We ran r²SCAN on Mg5CuAg4 (space group P4/mmm) and found that its L* (CIELAB colour) is 90, its a* value is -5, its b* value is -4 and its C* (CIELAB color) is 6.

When Bi1 In1 Pt6 (space group P4/mmm, #123) is calculated with r²SCAN, the L* (CIELAB colour) is 82, the a* value is 1, the b* value is -2 and the C* (CIELAB color) is 2.

When Nb2 O8 Pa1 Sr1 (space group I-4, #82) is calculated with r²SCAN, the formation energy per atom is -3.27 eV/atom.

Experiment gives Ta2N (phase not stated) a bulk modulus of 360 GPa. When beta-Ta2N is calculated with r²SCAN, the B_0 is 302 GPa.

We ran r2SCAN+U on O8 Tl1 V1 W2 (space group P-3m1, #164) and found that its number of 6s electrons per thallium atom in filled states is 1.9, its occupied Tl 6s band centre relative to the VBM is -3.59 eV, its number of 6p electrons per thallium atom in filled states is 0.4, its occupied Tl 6p band centre relative to the VBM is -4.35 eV, its number of 3d electrons per vanadium atom in filled states is 3.0 and its occupied V 3d band centre relative to the VBM is -2.43 eV.

We ran r2SCAN+rVV10 on C10H9ClN2O4 (space group P21, #4) and found that its EFG tensor eigenvalue V_zz for Cl is 34.5 ×10²¹ V/m², its η_Q(Cl) is 0.01, its magnitude of e²qQ/h at the Cl site is 68.1 MHz and its max. NQR freq. (Cl) is 34.1 MHz.

When F5 Ir1 Li1 (space group C2/c, #15) is calculated with HSE, the computed band gap is 2.31 eV.

When Au1 K1 Se1 (space group Cmcm, #63) is calculated with r2SCAN+rVV10, the B_0 is 20 GPa.

We ran r²SCAN on Sc9Ni5Ge8 (space group Immm) and found that its computed band gap is 0.00 eV.

When O7 S1 U3 (space group Pm, #6) is calculated with r2SCAN+U, the net magnetization is 0.00 Bohr magnetons per atom.

We ran r²SCAN on Al1 Ba2 Mg4 Zn3 (space group P-4m2, #115) and found that its ρλ product along the least favorable axis is 47.8 ×10⁻¹⁶ Ω m² and its spin polarization of the current is -1 %.

We ran r²SCAN on F1 O7 Ta3 (space group Cmmm, #65) and found that its electron effective mass m* is 0.50 m₀.